When SiH3CH3/Mo5Si3(110) (Si-terminated) is calculated with rev-vdW-DF2 (remark: some starts fell apart, so it may be short-lived), the nearest surface Mo distance from adsorbate Si is 2.58 Å, the nearest surface Mo distance from adsorbate H is 1.79 Å, the C–H bond length in the adsorbate is 1.10 Å, the C–Si bond length in the adsorbate is 1.88 Å and the maximum Si-H bond length within the adsorbate is 1.70 Å.